{"formula": "Fe4P3O15H3", "sg": "C2/c", "xc": "r2SCAN+U", "effective mass of electrons [m0]": 48.00}
{"formula": "Sr3NF3", "sg": "Pm-3m", "xc": "DFT (r2SCAN)", "effective mass of electrons [m0]": 0.46}